Ta4WTe10 in Cm, neutral Ta vacancy (site 4 of 4), 45-atom cell, from the pure elements
functional: rVV10
ΔE_f: 2.15 eV

Nb₈Al in Fmmm, No. 69
functional: SCAN
DOS near E_F (about ±0.4 eV): 1.003 states/eV per atom

Hf₂Al (100) in I4/mcm, No. 140, 16.9-Å-thick slab
functional: PBEsol
DOS near E_F (about ±0.2 eV): 0.975 states/eV per atom

InSbSe₃ (100) in Pnma, No. 62, 5.0-Å-thick slab
functional: LDA
conduction band minimum below the vacuum level: 4.95 eV

InAl₄P₂Sb₃ in Cm, No. 8
functional: PBEsol
remark: doubtful
m_e*: 0.33 mₑ

Cs₂FeF₆ (11-20) in P-3m1, No. 164, 6.1-Å-thick slab
functional: r²SCAN
ionisation energy: 5.95 eV

Mg₁₄ZnGa in P-6m2, No. 187, point defect Hᵢ⁰, periodic cell with 48 atoms
functional: r²SCAN
maximum atomic displacement in the host lattice: 0.044 Å

ZnAl in P4/nmm, No. 129
functional: HSE06
remark: doubtful
DOS near E_F (about ±0.2 eV): 0.235 states/eV per atom
average v_F: 13.22 10⁵ m/s

Cu₃SbS₄ in P-43m, No. 215, point defect W_Sb, substituted fraction x = 1/4
functional: LDA
DOS near E_F (about ±0.4 eV): 0.303 states/eV per atom

Hg₂SnGeAs₃P in P1, No. 1
functional: PBEsol
volume per atom: 25.9 Å^3/atom

Sn₅Ge₇ in P3, No. 143, point defect In_Ge (next to 4 Sn), substituted fraction x = 1/21
functional: r²SCAN
substitution energy: 0.53 eV

Zr6FeCo5 in Cmmm
functional: r2SCAN+rVV10
magnetization M: 0.44 μB per atom

Ag3Al5 in P4/mmm, (110) surface, 10.1 Å film
functional: PET-OMat-S (machine-learned potential)
surface energy: 0.87 J m⁻²

ordered AlP₀.₅As₀.₅ in P4/mmm, No. 123
functional: vdW-DF3-opt2
calculated band gap: 0.00 eV

La2Sc in R32, (10-10) surface, 3.6 Å film
functional: r²SCAN
surface energy: 0.96 J m⁻²

Ta₅Mo₄ (110) in I4/mmm, No. 139, 20.4-Å-thick slab
functional: mBEEF
DOS near E_F (about ±0.2 eV): 0.738 states/eV per atom

V₄Pt₅Au (110) in P4/mmm, No. 123, 7.6-Å-thick slab
functional: PET-OMat-S (machine-learned potential)
surface energy: 2.27 J m⁻²

HfNbSe₂Te₂ in Cm, No. 8
functional: rVV10
volume per atom: 26.9 Å^3/atom

ScAg₄ (110) in I4/m, No. 87, 13.8-Å-thick slab
functional: SevenNet-0 (machine-learned potential)
surface energy: 1.05 J m⁻²

Ti in R-3m, No. 166
functional: r²SCAN
a: 2.926 Å
lattice parameter c: 21.07 Å
theoretical density: 4.578 g/cm^3
mean nearest-neighbour distance: 2.875 Å
shortest nearest-neighbor distance: 2.875 Å
measured: Ti (α (hcp), P63/mmc): density = 4.508 g/cm³ (298 K)

Cs₂OsO₂F₄ (010) in C2/m, No. 12, 12.6-Å-thick slab
functional: HSE06
ionisation energy: 6.10 eV

Co₂PtPd (100) in P4/nmm, No. 129, 4.0-Å-thick slab
functional: HSE06
remark: doubtful
workfunction: 4.34 eV

TiNi₂Cu in P4/mmm, No. 123, point defect Ni_Cu⁰, periodic cell with 32 atoms
functional: TM
DOS near E_F (about ±0.4 eV): 0.498 states/eV per atom

SrAuP (100) in Cmc2₁, No. 36, 12.0-Å-thick slab
functional: r²SCAN
ionisation energy: 4.22 eV